DFT results

Calculations on a phosphorus-for-nitrogen substitution in hafnium indium nitride (Hf₂InN) (No. 166) (1 in 7) with PBEsol yield a substitution energy E_sub of 2.1 eV.

With HSE06, we obtain for a tin-for-phosphorus substitution in Tl₃PO₄ (thallium(I) phosphate) (No. 173) (1 in 4) a calculated largest Eg near the Fermi energy of 3.192 eV and a calculated occupied-unoccupied gap of 0.000 eV.

Calculations on strontium silver oxide (SrAgO₂) (No. 123) with HSE06 yield a density of electronic states g(E) within roughly 0.4 eV on either side of the Fermi level of 0.127 states/eV per atom.

With r²SCAN, we obtain for a bromine-for-tellurium substitution (next to 2 Sb and 1 Y) in K₂SbTe₄Y (No. 10) (1 in 16) a calculated largest Eg near the Fermi energy of 1.299 eV and a calculated occupied-unoccupied gap of 0.000 eV.

With PBEsol, we obtain for a neutral gold antisite on the silicon site in Au₅SbSi (No. 123) (28-atom cell) a density of electronic states g(E) within roughly 0.4 eV on either side of the Fermi level of 0.294 states/eV per atom.

With EAM (force field), we obtain for FeCo2Ni2 (I4mm) a C44 of 109.7 GPa, a Poisson's ratio (Hill) of 0.329, an isotropic aggregate VP of 5.351 km/s, an aggregate shear-wave velocity VS of 2.703 km/s and a θD from elastic constants of 404.0 K.

With r2SCAN+rVV10, we obtain for the (100) surface of W2Mo8Cr (C2/m) (22.9 Å film) a density of electronic states g(E) within roughly 0.2 eV on either side of the Fermi level of 0.653 states/eV per atom.

With MEAM (force field), we obtain for intermetallic MnCo₂ (No. 63) an average volume per atom of 11 Å³ per atom.

Calculations on the (112̄0) AsPSb₂Zr₄ surface (No. 164) (3.8 Å film) with vdW-DF-C09 (remark: doubtful: it includes the strain energy of another functional's geometry) yield a γ_surf of 1.5 J m-2.

Calculations on a gold-for-palladium substitution in intermetallic LaPdGa₂Al₄ (No. 123) (1 in 4) with HSE06 (remark: doubtful: it includes the strain energy of another functional's geometry) yield a substitution energy E_sub of 1.3 eV.

With optB88-vdW, we obtain for a neutral cobalt antisite on the nickel site in titanium cobalt nickel silicide (Ti₂CoNiSi₂) (No. 26) (24-atom cell, from the pure elements) (remark: doubtful: it includes the strain energy of another functional's geometry) an E_form of 0.0 eV.

With r²SCAN, we obtain for the (100) face of scandium rhodium silicide (ScRh₂Si) (No. 139) (4.1 Å film) an average nearest-neighbour interatomic distance of 2.502 Å, a z_max − z_min of the slab's atomic positions of 2.529 Å and a closest atom–atom distance of 2.487 Å.

Calculations on the (112̄0) intermetallic MgYbGa₄ surface (No. 187) (4.4 Å film) with HSE06 (remark: doubtful: it includes the strain energy of another functional's geometry) yield a γ_surf of 0.9 J m-2.

With PBEsol, we obtain for the (112̄0) face of magnesium lead tin selenide (MgPbSnSe₃) (No. 156) (8.3 Å film) a VBM depth below vacuum of 4.8 eV.

Calculations on strontium calcium lutetium arsenide (Sr₃Ca₅LuAs₆) (No. 12) (close pair) with HSE06 (remark: doubtful: it includes the strain energy of another functional's geometry) yield a pair binding energy (negative = bound) of -0.249 eV.

Calculations on a neutral nickel-site vacancy (site 2 of 2) in Ni₂O₆SrTe (No. 146) (40-atom cell) with r2SCAN0 yield a calculated largest Eg near the Fermi energy of 2.689 eV, a calculated occupied-unoccupied gap of 1.027 eV, a total spin magnetic moment of the cell of 0.000 Bohr magnetons and a max. atomic spin moment ms of 1.774 Bohr magnetons.

Calculations on lutetium cadmium sulfide (LuCd₈S₉) (No. 8) (close pair) with r²SCAN (remark: doubtful) yield a pair binding energy (negative = bound) of 0.414 eV.

Calculations on the (112̄0) face of barium lanthanum zinc silicide (BaLaZn₂Si₂) (No. 164) (8.5 Å film) with PBEsol yield an electron work function of 3.2 eV.

Calculations on the (010) AgAu₂Ca₂In₃Y surface (No. 38) (20.3 Å film) with LDA (remark: doubtful: it includes the strain energy of another functional's geometry) yield a γ_surf of 1.1 J m-2.

With r2SCANh, we obtain for a gold-for-silver substitution in barium calcium silver arsenide (BaCaAg₂As₂) (No. 164) (1 in 8) a calculated largest Eg near the Fermi energy of 0.479 eV and a calculated occupied-unoccupied gap of 0.479 eV.

Calculations on Eu₂I₂O (No. 72) with PBE0 yield a calculated largest Eg near the Fermi energy of 2.115 eV, a calculated occupied-unoccupied gap of 2.115 eV and a max. atomic spin moment ms of 6.798 Bohr magnetons.

With r²SCAN, we obtain for the (110) intermetallic Mg₂La₃In surface (No. 123) (11.0 Å film) a density of electronic states g(E) within roughly 0.2 eV on either side of the Fermi level of 1.048 states/eV per atom.

With HSE06, we obtain for AlGaIn6N6As2 (Cm) a calculated E_gap of 0.0 eV.

With HSE06, we obtain for the (101̄0) face of Nb (niobium) (No. 194) (9.4 Å film) (remark: doubtful: it includes the strain energy of another functional's geometry) a γ_surf of 2.4 J m-2. In the lab, Nb (Im-3m) shows a mean surface energy of 2.1 J/m² (high temperature, near melting point).

With r²SCAN, we obtain for indium gallium aluminum telluride (In₂GaAlTe₄) (No. 5) a calculated E_gap of 0.7 eV.

With r²SCAN, we obtain for intermetallic Hf₂Pt₂GaBi (No. 122) an average volume per atom of 21 Å³ per atom.

Calculations on the (010) surface of Mg2La3In4 (C2/m) (9.9 Å film) with r²SCAN yield a γ_surf of 1.0 J m-2.

With r2SCAN+SOC, we obtain for the (101̄0) intermetallic PtAgBi₂ surface (No. 164) (3.8 Å film) a density of electronic states g(E) within roughly 0.2 eV on either side of the Fermi level of 0.208 states/eV per atom.

With PBEsol+DMFT, we obtain for V substituting for Te (3-fold site) in GeAs2Te4 (R-3m) (1 in 16) a largest long-lived d-shell local moment in the paramagnetic state of 3.289 Bohr magnetons and a largest unscreened (instantaneous) d-shell local moment of 3.507 Bohr magnetons.

With r²SCAN, we obtain for a neutral lanthanum antisite on the calcium site (site 1 of 2) in intermetallic Ca₃Mg₄La (No. 123) (32-atom cell) an average outward relaxation of the first-neighbor shell around the defect of -0.001 Å and a largest host-atom relaxation distance of 0.038 Å.

Calculations on the (112̄0) face of niobium titanium carbide (NbTi₂C₃) (No. 164) (9.2 Å film) with PBEsol yield a γ_surf of 3.8 J m-2.

Calculations on a sulfur-for-antimony substitution in Al₆P₅Sb (No. 5) (1 in 4) with HSE06 (remark: doubtful: it includes the strain energy of another functional's geometry) yield a substitution energy E_sub of -0.7 eV.